[r2SCAN] CrPd15Sb4 in P4/mmm: density of states at the Fermi level with spin-orbit coupling = 0.42 per eV per atom
[r2SCAN] DyHg in Pm3̄m: density of states at the Fermi level with spin-orbit coupling = 0.72 per eV per atom
[r2SCAN+rVV10] BaAu2AlSe4 in I222: density of states at the Fermi level with spin-orbit coupling = 0.32 per eV per atom
[r2SCAN+rVV10] CaBiAuSe₃ in P2₁/m: density of states at the Fermi level with spin-orbit coupling = 0.06 per eV per atom
[r2SCAN] Ta₂MnRu in Fm3̄m: density of states at the Fermi level with spin-orbit coupling = 0.72 per eV per atom, cohesion energy calculated with SO coupling = 6.33 eV/atom
[r2SCAN] CoRh4Ir4 in I4/mmm: density of states at the Fermi level with spin-orbit coupling = 1.04 per eV per atom, cohesion energy calculated with SO coupling = 5.71 eV/atom
[r2SCAN] CaIr₂Ga₃ in Cmcm: density of states at the Fermi level with spin-orbit coupling = 0.43 per eV per atom
[r2SCAN] Mg₂NiSn₂ in C2/m: density of states at the Fermi level with spin-orbit coupling = 0.31 per eV per atom